First-principles data

the reaction MoCp(CO)2(NO)(g) + 11 N2O(g) → Mo(s) + 7 CO2(g) + 5/2 H2(g) + 23/2 N2(g) was studied in optB88-vdW//rev-vdW-DF2 (remark: this method missed its lab check, putting depositions too far uphill), where its reaction energy (electronic) equals -27.76 eV, its Gibbs free energy change at 200 °C for gaseous reactants and products each at 1 bar equals -34.57 eV, its Gibbs free energy change at 300 °C for gaseous reactants and products each at 1 bar equals -35.80 eV and its Gibbs free energy change at 400 °C for gaseous reactants and products each at 1 bar equals -37.05 eV.